Simulation summary

Formula	Space group	lab value	Theory	Mean electron mass [electron masses]
Rb2SmTmO4	P2/m	-	r2SCAN	0.61
MnGa2AlS6	C2/c	-	r2SCAN	1.20
Pb₂Mo(PO₄)(P₂O₇)	P2₁/c	-	r²SCAN+U	2.60
Cd₃(TeO₃)₂Cl₂	C2/m	-	r²SCAN+rVV10	0.79
C₁₆H₁₆N₂O₅S	P2₁	-	r²SCAN+rVV10	4.40
CH₅ClN₆	P2₁/c	-	r²SCAN+rVV10	3.60
Bi₃O₂Se₃	I4/mmm	-	r²SCAN+rVV10	0.22
Ba₂OI₂	Ibam	-	r²SCAN+rVV10	0.53
potassium metathioborate	R3̄c	-	r2SCAN	3.10
ordered CrSe₁.₅S₀.₅	P3m1	-	r²SCAN+rVV10	2.10
NaMgAlCl₆	P3̄1c	-	r2SCAN	0.53
Cs₃BaSr₂Cl₉	P3̄m1	-	r²SCAN+rVV10	0.47
CuZnW2O8	P1	-	r2SCAN	17.00
MgWTe₃O₁₂	P2	-	r2SCAN	0.95
Cs₂Cd₂SeS₂	C2/m	-	r²SCAN+rVV10	0.29
Cs₂BaP₂O₇	P2₁/c	-	r2SCAN	0.50
BiCrO₄	Cmcm	-	r²SCAN+U	5.00
CaSi(PO₄)₂	C2/m	-	r2SCAN	0.54
Cs2NaInI6	Fm-3m	-	r²SCAN+rVV10	0.28
KBC₄N₄	I4₁/a	-	r2SCAN	19.00
Li2Al2Si3O10·2H2O	Fdd2	-	r2SCAN	0.54
strontium gallate	P2₁	-	r2SCAN	0.38
Sr₃AlHO₄	I4/mcm	-	r2SCAN	0.90
CaLaCoNbO₆	Pc	-	r²SCAN+U	9.10
Pr₂ZrSe₅	Pnma	-	r2SCAN	0.66
K3TlLa2O6	C2/m	-	r2SCAN	0.73
potassium dioxodithiomolybdate	C2/c	-	r²SCAN+rVV10	1.40
rock-salt BaO	Fm-3m	BaO (phase not stated): electron mass 0.59 m_e (600 K, Hall mobility)	r2SCAN	0.51
C₂₂H₁₄Br₂N₂	Pnc2	-	r²SCAN+rVV10	13.00
Li3PSe4	P-43m	-	r²SCAN+rVV10	0.71
Ba₂CuIrO₆	I4/mmm	-	r2SCAN	1.30
CaNbO4	P-1	-	r2SCAN	2.80